Simulation summary

LDA run on rhombohedral Mg2HgZn2Te5 (R3m, no. 160) (remark: doubtful: it includes the strain energy of another functional's geometry) finished: E_f = -0.4 eV atom⁻¹
HSE06+D3(BJ) run on rhombohedral ordered Hf0.75Ti0.25S2 (R-3m, no. 166) (remark: doubtful: it includes the strain energy of another functional's geometry) finished: E_f = -1.8 eV atom⁻¹